r²SCAN predicts that MgCdPb4S2Se4 [No. 8] (remark: doubtful) has a hole effective mass (harmonic mean over directions) of 0.422 m_e.

r²SCAN gives Mg3BeP2O [No. 123] (remark: doubtful: the gap is so narrow that the bands may be inverted) a hole effective mass (harmonic mean over directions) of 0.498 m_e.

GGA-PBEsol predicts that Sr4SnGeO8 [C2/m] (remark: doubtful) has a hole effective mass (harmonic mean over directions) of 1.408 m_e.

r²SCAN predicts that RbCdYF6 [No. 149] (remark: doubtful) has a hole effective mass (harmonic mean over directions) of 8.476 m_e.